DFT results

1. PdTi2ZrSi4 (Pm, No. 6), Au_Pd center, 1 in every 4 substituted: DFT-PBE (remark: doubtful: the result may have an error that comes from the set-up or the analysis) average distance from the dopant site to its 7 nearest neighbors 2.726 Å